At the r2SCAN+rVV10 level, the orthorhombic InSbS3(001) surface in Pnma, orthorhombic (S-terminated, with Sb beneath) shows an outer atoms move out from slab middle (S) of 0.02 Å.
At the r2SCAN+rVV10 level, Cd and In on each other's sites in CdInAsS in R3m (charge: 0) shows an energy to exchange two nearby atoms of 0.66 eV.
According to r2SCAN with HSE06 band edges, V_In in double perovskite barium indium tantalate (at the defect's most favorable μ limit) has a formation energy with Fermi level in mid gap of -0.60 eV.
According to DFT-r2SCAN, the (001) surface of La2MgO4 in I4/mmm (ending in O over La) has a tensile surface stress averaged over directions of 1.9 N/m.
According to DFT-HSE06, Si_Hf–Ga_Hf in monoclinic ordered Hf0.5Zr0.5O2 in Pc, monoclinic (atomically ordered alloy) (remark: the host may rearrange around Ga_Hf–Si_Hf(+1)) has a binding energy (positive if they attract) (Ga_Hf(0) + Si_Hf(+1) → Ga_Hf–Si_Hf(+1)) of 0.44 eV.
According to DFT-r2SCAN, the rhombohedral Al8HfSc3(01-12) surface in R3m, rhombohedral (terminated by 2 Sc, with 2 Al beneath and, on the other side, terminated by 6 Al, with ScHf beneath) has a mean surface energy of 1.46 J/m² and a mean tensile surface stress averaged over directions of 1.6 N/m.
At the r2SCAN with HSE06 band edges level, Tb_Hg in monoclinic HgAg4Ge2S7 in Cc, monoclinic (remark: 4f levels left out) shows a transition level above valence band (+1/0) of 1.61 eV and a transition level below conduction band (+1/0) of 0.01 eV.
According to r2SCAN+rVV10 with HSE06 band edges, As vacancy in Cd2SnSiAs4 in I-4 (in the growth that favours it most) has a formation energy with Fermi level in mid gap of 1.76 eV.